{"compound": "lead hafnium oxide Pb₃HfO₈", "space_group": "P2, monoclinic", "system": "(1 0 0) surface plane", "method": "band alignment in G0W0 (on r2SCAN's bands)", "ionisation energy by G0W0 at the most stable face [eV]": 7.20, "electron affinity by G0W0 [eV]": 5.39}
{"compound": "RbScTe₂O₈", "space_group": "P2/c, monoclinic", "system": "(0 1 0) surface plane", "method": "band alignment in G0W0 (on r2SCAN's bands)", "ionisation energy by G0W0 at the most stable face [eV]": 8.16, "electron affinity by G0W0 [eV]": 4.12}
{"compound": "CsGa(SO₄)₂", "space_group": "P3̄, trigonal", "system": "(0001) surface plane", "method": "band alignment in G0W0 (on r2SCAN's bands)", "ionisation energy by G0W0 at the most stable face [eV]": 7.54, "electron affinity by G0W0 at the most stable face [eV]": -1.27}
{"compound": "GaGeH₃CO₃", "space_group": "R3̄, rhombohedral", "system": "(0001) surface plane", "method": "band alignment in G0W0 (on r2SCAN's bands)", "ionisation energy by G0W0 at the most stable face [eV]": 7.90, "electron affinity by G0W0 at the most stable face [eV]": 1.10}